1. the gas-phase reaction H2O + Si(OCH3)(OSiH3)3 → Si(OH)(OSiH3)3 + CH3OH, second reactant: a molecular model of a methoxy group; surface modeled: silica: transition-state theory with Eckart tunneling on PBE0-D3(BJ)//ωB97X-D3(BJ) (remark: not checked against measurements) log10 of the bimolecular rate constant in cm³/(molecule·s) at 100 °C (high-pressure limit) -54.3, log10 of the bimolecular rate constant in cm³/(molecule·s) at 200 °C (high-pressure limit) -45.9, log10 of the bimolecular rate constant in cm³/(molecule·s) at 300 °C (high-pressure limit) -40.3, log10 of the bimolecular rate constant in cm³/(molecule·s) at 400 °C (high-pressure limit) -36.4
2. wurtzite ZnO with 16.7% Li and 16.7% In on the cation sublattice, stress-free, one quasi-random Zn32Li8In8O48 cell, single domain: HSE06 (remark: not checked against measurements) piezoelectric stress coefficient e33 1.56 C/m2, piezoelectric stress coefficient e31 -0.82 C/m2, piezoelectric stress coefficient e15 -0.44 C/m2, effective piezoelectric stress coefficient e31,f of a clamped film -1.80 C/m2
3. vacuum-separated HfO2 (011) slab containing 7 cation planes and constructed from the antipolar orthorhombic structure (space group Pbca), indexed on a 10.0 × 5.2 × 5.0 Å cell, bare: r2SCAN+rVV10 (remark: this method missed its lab check) Δd_1,2/d_bulk (cation layers counted from the surface, average of both surfaces) -10.6 %, Δd_2,3/d_bulk (cation layers counted from the surface, average of both surfaces) 3.4 %, Δd_3,4/d_bulk (cation layers counted from the surface, average of both surfaces) 0.0 %
4. wurtzite GaN (space group P63mc), B on Ga's site next to Li on Ga's site, in its lowest form at each charge: DD-r2SCAN (remark: not checked against measurements) lowest principal value of the force dipole tensor at defect charge q = -1, Fermi level at the top of the valence band (positive when it dilates the crystal) -15.5 eV, intermediate principal double-force moment of the defect (elastic dipole, positive = expansive), charge -1, Fermi level at the top of the valence band -12.5 eV, maximum eigenvalue of the elastic dipole tensor Pij for q = -1 and EF = E_VBM (positive = expansive) -11.3 eV
5. Ga-Zn-O in the amorphous phase (Ga:Zn at. ratio 1:5), Ga atom (neighbours O at 1.82, 1.83, 1.88 and 1.91 Å; nearest metal Zn at 2.75 Å; 4.31 Å from the defect) at an O vacancy holding one H (charge 0; as H on metal; the missing O was bonded to 2 Ga and 1 Zn; nearest metals Ga at 1.9 Å, Ga at 2.0 Å, Ga at 2.5 Å, Zn at 2.5 Å and Zn at 3.1 Å): LAK on r2SCAN geometries (remark: not checked against measurements; a learned potential made the glass; the isotropic part lacks core polarization; this form is never the stable one in HSE06) Fermi contact term of the ⁶⁹Ga nucleus -31.4 MHz, smallest-magnitude principal value of the ⁶⁹Ga hyperfine tensor -31.0 MHz, intermediate-magnitude principal component of the gallium-69 hyperfine interaction -31.5 MHz, gallium-69 principal hyperfine parameter A of largest magnitude -31.8 MHz
6. RuAl (110) surface, bare before adsorption, with 1.0 × 10¹⁴ O atoms/cm² adsorbed, removal of one surface atom as Ru(g), 1.00 nm² cell: RPBE//r2SCAN+rVV10 (remark: not checked against measurements; an upper bound; r2SCAN+rVV10's magnetism here may be an artefact) minimum removal energy over the sites sampled, any ligands coming from the surface 6.75 eV
7. the aqueous equilibrium [Ni(C2H8N2)(H2O)4]²⁺ ⇌ [Ni(C2H8N2)(OH)(H2O)3]⁺ + H⁺, ligand, in any protonation state: ethylenediamine: r2SCAN-D4/SMD//B3LYP-D4 with 12 explicit outer waters (remark: the same calculation in ωB97M-V/SMD missed its lab check; the method's mean absolute error on like measurements is 2.6 log units) negative base-10 logarithm of the acid dissociation constant at 25 °C 5.6
8. gaseous HfCpCl2, name: dichloro(cyclopentadienyl)hafnium: r2SCAN-D4//ωB97X-D3(BJ) (remark: not checked against measurements; a ground state's spin is unsure) adiabatic electron affinity 0.66 eV, first VDE of the corresponding monoanion 0.79 eV
9. 4H-silicon carbide (space group P63mc, #186), Mg replacing Si, 4H polytype, charge -2, on the Si site with 4 C at 1.88 to 1.89 Å, atom: Si with 4 C at 1.81 to 1.91 Å, 3.1 Å from the defect: PBEsol ΔSCF on r2SCAN geometries (remark: such values missed their lab check; the frozen core may make Si's shifts 10 to 20% too large) Si 2p core-level shift relative to the same site in the perfect crystal -0.95 eV, Si 2p core-level binding energy shift relative to the average over Si sites in the perfect crystal -0.93 eV
10. reaction RhOBr(g) → RhBr(g) + O(g): PBE0-D3(BJ)//ωB97X-D3(BJ) (remark: not checked against measurements) 0 K bond dissociation energy 3.69 eV
11. NH3-assisted reaction of H2O with SiH(SiH3)2-H (Si cluster model) that breaks the Si–H bond in aqueous solution, 3 further explicit waters, etchant at 1 mol/L, associative path: ωB97M-V/SMD//B3LYP-D4 (remark: this method missed its lab check; the change with temperature is unreliable) ΔG‡ at 80 °C (maximum rise in G from the reactants or any prior minimum) 104.2 kJ/mol, decadic logarithm of the Eyring–Polanyi rate per bond in s⁻¹ at 80 °C with etchant at 1 mol dm⁻³ -2.5
12. Ga-Zn-O in the amorphous phase (Ga:Zn at. ratio 1:2), O atom (bonded to 4 Zn; 3.41 Å from the defect) at an O vacancy (charge 0; the missing O was bonded to 1 Ga and 3 Zn; nearest metals Zn at 1.5 Å, Ga at 1.7 Å, Zn at 2.0 Å, Zn at 3.1 Å and Zn at 3.2 Å): HSE06 on r2SCAN geometries (remark: such values missed their lab check; a learned potential made the glass) nuclear quadrupole coupling constant C_Q of ¹⁷O 2.96 MHz